| Compound | Case | Theory | Remark | (+1/-1) charge transition level below the CBM [eV] |
|---|---|---|---|---|
| F_O defect in melt-quenched amorphous InGaZnO4 (quench rate: 3 K/ps) | O site, original bond lengths Ga–O 1.90 Å, Zn–O 1.92 and 2.01 Å, In–O 2.30 Å | hybrid DFT (HSE06) | a learned potential made the glass; not checked against measurements; one site in one model; a lower form of another sort isn't counted | -1.15 |